Simulation summary

crystal  space group  system  expt.  method  remark  result
Co$_{2}$Fe$_{3}$Mn$_{2}$  -  (110) thin film, about 11 Å thick (on the ordered crystal's own axes), with Ni for the outermost Co  -  HSE  -  net spin moment 2.54 μB per atom
NiBaSi  -  (001) thin film, about 8 Å thick (on the ordered crystal's own axes), with Ga for the outermost Si  -  GGA-PBEsol  -  mean nearest-neighbor separation 2.558 Å; out-of-plane distance between the outermost atoms 6.507 Å; distance from a substituent to the closest unsubstituted atom of the slab 2.301 Å
Al$_{3}$Zr$_{2}$Hf$_{2}$  Cmmm  neutral vacancy on the Hf sublattice (VHf), 28-atom cell, from the pure elements  -  PET-OMAD-S (machine-learned potential)  -  ΔE$_{f}$ 2.09 eV
CoV$_{2}$BaO$_{8}$(11$\bar{2}$0) surface  P$\bar{3}$  7.7 Å film  -  GGA-PBEsol  -  electron work function 6.25 eV
Co$_{4}$Rh(101) surface  I4/mmm  10.1 Å film  -  BEEF-vdW  -  average DOS within approximately ±0.2 eV of the Fermi level 1.288 states/eV per atom; spin polarisation near the Fermi level -58.36 %; largest local magnetic moment (spin contribution) 1.857 μB
Al$_{4}$NPAs$_{2}$  Pmm2  O replacing N (ON), 1 in 4  -  GGA-PBEsol  -  substitution energy -2.49 eV
Y3AlO6  R-3  neutral Y interstitial, 40-atom cell  -  r2SCAN+D3(BJ)-ATM  -  total spin moment per cell 1 μB; largest local magnetic moment (spin contribution) 0.079 μB
Y2CuAl3  Cm  (010) surface, 11.1 Å film  -  r²SCAN  -  electron work function 3.84 eV
WTaGe$_{2}$Si$_{2}$  P4/mmm  neutral Si-on-Ge antisite (SiGe), 24-atom cell, from the pure elements  -  PET-MAD-S 1.6 (machine-learned potential)  -  ΔE$_{f}$ -0.49 eV
BaSiF$_{6}$  R$\bar{3}$m  -  formation enthalpy = -2894 kJ/mol (298 K)  r²SCAN  -  ΔE$_{f}$ -3.84 eV per atom
orthorhombic LaInZnTe3  Cmcm  Bi_Zn defect, 1 of 6 replaced  -  r²SCAN  -  computed E$_{gap}$ (HOMO-LUMO) 0.000 eV
AlAgGeS$_{4}$  I$\bar{4}$  neutral vacancy on the Al sublattice (VAl), 35-atom cell, from the pure elements  -  r²SCAN  -  ΔE$_{f}$ 6.48 eV
Al$_{3}$Cr  -  (0001) thin film, about 9 Å thick  -  MS0  -  net spin moment 0.67 μB per atom
filled skutterudite SnCo$_{4}$Sb$_{12}$  -  neutral Sb-on-Co antisite (SbCo), 34-atom cell, from the pure elements  -  PET-OMat-S (machine-learned potential)  -  ΔE$_{f}$ 2.78 eV
Nb$_{5}$HfC$_{3}$N$_{3}$  P3m1  neutral vacancy on the C sublattice (VC) (site 3 of 3), 48-atom cell  -  r²SCAN  -  average DOS within approximately ±0.4 eV of the Fermi level 0.323 states/eV per atom
Sn$_{2}$CaGe$_{2}$O$_{9}$  C2  -  -  LAK  doubtful: it includes the strain energy of another functional's geometry  E$_{mix}$ (ref. CaGe$_{4}$O$_{9}$ and CaSn$_{4}$O$_{9}$, both C2) 55.59 meV per atom
Chevrel-phase Mo$_{6}$SrS$_{8}$  -  Br replacing S (BrS) (3-fold site), 1 in 16  -  r²SCAN  -  length of lattice vector a 9.292 Å; length of lattice vector c 11.71 Å; mean dopant–neighbour distance over the 3 closest atoms 2.582 Å; per-atom volume change ΔV/V$_{0}$ 0.919 %
AlRuCo$_{3}$Ti$_{3}$  C222$_{1}$  -  -  r²SCAN  -  crystal density 7.044 g/cm³; mean nearest-neighbor separation 2.539 Å; length of lattice vector a 5.948 Å; cell length b 11.95 Å; length of lattice vector c 5.951 Å; mean bond length at the Ru site for 8-fold coordination 2.590 Å
CuS$_{2}$  Pa$\bar{3}$  neutral vacancy on the Cu sublattice (VCu), 24-atom cell, S-rich  -  r²SCAN  -  ΔE$_{f}$ 0.49 eV
RhLiTlKF$_{6}$  F$\bar{4}$3m  -  -  GGA-PBEsol  -  crystal density 5.787 g/cm³; mean nearest-neighbor separation 2.173 Å; length of lattice vector a 8.125 Å; mean bond length at the Tl site for 12-fold coordination 2.873 Å; mean bond length at the K site for 12-fold coordination 2.873 Å
SiTe2  P41212  -  -  LC-ωPBE  -  computed bandgap 6.06 eV
GaY$_{2}$Te(001) surface  Cmcm  4.1 Å film  -  r2SCAN+SOC  doubtful: it includes the strain energy of another functional's geometry  E$_{surf}$ 0.99 J/m^2
Pd$_{3}$HfSc$_{2}$Ge$_{3}$  Amm2  neutral Sc-on-Pd antisite (ScPd) (4-fold site), 36-atom cell, from the pure elements  -  r2SCAN+SOC  doubtful: it includes the strain energy of another functional's geometry  ΔE$_{f}$ 0.68 eV
Mn3B2  P4/mbm  (101) surface, 7.7 Å film  -  GGA-PBEsol  -  electron work function 4.32 eV
LiCa4B3N6  Im-3m  neutral B vacancy, 28-atom cell, from the pure elements  -  WC  doubtful: it includes the strain energy of another functional's geometry  ΔE$_{f}$ 4.50 eV
CaScTiPt2  I-4m2  (100) surface, 8.7 Å film  -  DFT-LDA  -  electron work function 3.66 eV
In$_{3}$Y$_{3}$Se$_{5}$S  Cm  -  -  GGA-PBEsol  doubtful  mean electronic dielectric constant ε$_{∞}$ 10.59; long-wavelength refractive index n$_{∞}$ averaged over polarisation directions 3.254
MgYbSi  Pnma  Cd replacing Mg (CdMg), 1 in 8  -  r²SCAN  doubtful  length of lattice vector a 7.237 Å; cell length b 4.332 Å; length of lattice vector c 8.316 Å
AlGa$_{2}$Pd$_{4}$Sc(10$\bar{1}$0) surface  R$\bar{3}$m  6.3 Å film  -  HSE  doubtful: it includes the strain energy of another functional's geometry  E$_{surf}$ 1.41 J/m^2
Cu$_{4}$PdMg$_{5}$(110) surface  P4/mmm  4.4 Å film  -  r²SCAN  -  computed bandgap 0.00 eV
Al$_{4}$RuSc$_{5}$(110) surface  P4/mmm  9.3 Å film  -  SevenNet-0 (machine-learned potential)  -  E$_{surf}$ 1.21 J/m^2
PbB4O7  Pmn21  In substituting for Pb, 1 in 4  -  GGA-PBEsol  -  substitution energy 1.33 eV